{"compound": "gas-phase reaction BH2(NHtBu) → BH + tBuNH2", "method": "transition-state theory on PBE0-D3(BJ)", "remark": "not checked against measurements; the saddle lies below the separated products", "log10 of the high-pressure rate constant in s⁻¹ (200 °C)": -39.4, "log10 of the high-pressure rate constant in s⁻¹ (300 °C)": -29.4, "log10 of the high-pressure rate constant in s⁻¹ (400 °C)": -22.3}
{"compound": "gas-phase reaction SbH2(iPr) → SbH + C3H8", "method": "transition-state theory on CCSD(T)//PBE0-D3(BJ)", "remark": "not checked against measurements; the products need a change of spin", "log10 of the high-pressure rate constant in s⁻¹ (200 °C)": -5.7, "log10 of the high-pressure rate constant in s⁻¹ (300 °C)": -2.4, "log10 of the high-pressure rate constant in s⁻¹ (400 °C)": 0.0}
{"compound": "gas-phase reaction Si(OMe)4 → SiH(OMe)3 + HCHO", "method": "transition-state theory on PBE0-D3(BJ)", "remark": "not checked against measurements", "log10 of the high-pressure rate constant in s⁻¹ (200 °C)": -21.7, "log10 of the high-pressure rate constant in s⁻¹ (300 °C)": -15.5, "log10 of the high-pressure rate constant in s⁻¹ (400 °C)": -11.2}
{"compound": "gas-phase reaction AlCl2(NEt2) → AlHCl2 + EtN=CHMe", "method": "transition-state theory on r²SCAN-D4//PBE0-D3(BJ)", "remark": "not checked against measurements; the saddle lies below the separated products", "log10 of the high-pressure rate constant in s⁻¹ (200 °C)": -0.9, "log10 of the high-pressure rate constant in s⁻¹ (300 °C)": 1.6, "log10 of the high-pressure rate constant in s⁻¹ (400 °C)": 3.4}
{"compound": "gas-phase reaction Zr(MeCp)2Me(OMe) → Zr(MeCp)2HMe + HCHO", "method": "transition-state theory on PBE0-D3(BJ)", "remark": "not checked against measurements; the saddle lies below the separated products", "log10 of the high-pressure rate constant in s⁻¹ (200 °C)": -12.9, "log10 of the high-pressure rate constant in s⁻¹ (300 °C)": -8.5, "log10 of the high-pressure rate constant in s⁻¹ (400 °C)": -5.3}
{"compound": "the gas-phase reaction SnH3(OH) → SnH2 + H2O", "method": "transition-state theory on ωB97M-V//PBE0-D3(BJ)", "remark": "not checked against measurements", "log10 of the high-pressure rate constant in s⁻¹ (200 °C)": -10.0, "log10 of the high-pressure rate constant in s⁻¹ (300 °C)": -5.9, "log10 of the high-pressure rate constant in s⁻¹ (400 °C)": -3.0}
{"compound": "gas-phase reaction Pb(NEtMe)2 → Pb(NHMe)(NEtMe) + C2H4", "method": "transition-state theory on ωB97M-V//PBE0-D3(BJ)", "remark": "not checked against measurements", "log10 of the high-pressure rate constant in s⁻¹ (200 °C)": -14.5, "log10 of the high-pressure rate constant in s⁻¹ (300 °C)": -9.6, "log10 of the high-pressure rate constant in s⁻¹ (400 °C)": -6.1}
{"compound": "gas-phase reaction In(NiPr2)3 → In(NHiPr)(NiPr2)2 + propene", "method": "transition-state theory on r²SCAN-D4//PBE0-D3(BJ)", "remark": "not checked against measurements", "log10 of the high-pressure rate constant in s⁻¹ (200 °C)": -12.4, "log10 of the high-pressure rate constant in s⁻¹ (300 °C)": -7.9, "log10 of the high-pressure rate constant in s⁻¹ (400 °C)": -4.7}
{"compound": "gas-phase reaction HfCl3(OEt) → HfHCl3 + MeCHO", "method": "transition-state theory on PBE0-D3(BJ)", "remark": "not checked against measurements; the saddle lies below the separated products", "log10 of the high-pressure rate constant in s⁻¹ (200 °C)": -11.4, "log10 of the high-pressure rate constant in s⁻¹ (300 °C)": -6.8, "log10 of the high-pressure rate constant in s⁻¹ (400 °C)": -3.7}
{"compound": "gas-phase reaction Ti(C5Me5)(OiPr)3 → Ti(C5Me5)(OH)(OiPr)2 + propene", "method": "transition-state theory on r²SCAN-D4//PBE0-D3(BJ)", "remark": "not checked against measurements", "log10 of the high-pressure rate constant in s⁻¹ (200 °C)": -12.2, "log10 of the high-pressure rate constant in s⁻¹ (300 °C)": -7.7, "log10 of the high-pressure rate constant in s⁻¹ (400 °C)": -4.5}
{"compound": "gas-phase reaction SnCl3(NHMe) → SnHCl3 + HN=CH2", "method": "transition-state theory on r²SCAN-D4//PBE0-D3(BJ)", "remark": "not checked against measurements", "log10 of the high-pressure rate constant in s⁻¹ (200 °C)": -13.6, "log10 of the high-pressure rate constant in s⁻¹ (300 °C)": -9.0, "log10 of the high-pressure rate constant in s⁻¹ (400 °C)": -5.7}
{"compound": "gas-phase reaction AlH2(SH) → AlH + H2S", "method": "transition-state theory on r²SCAN-D4//PBE0-D3(BJ)", "remark": "not checked against measurements", "log10 of the high-pressure rate constant in s⁻¹ (200 °C)": -15.3, "log10 of the high-pressure rate constant in s⁻¹ (300 °C)": -10.2, "log10 of the high-pressure rate constant in s⁻¹ (400 °C)": -6.6}